Calculated properties

crystal; space group; case; functional; computed widest gap near the Fermi level [eV]; computed gap between filled and empty levels [eV]
Ge₃Si₃N₈; Imm2; Al_Ge (4-fold site), 1 in 6; r2SCAN; 2.716; 0.000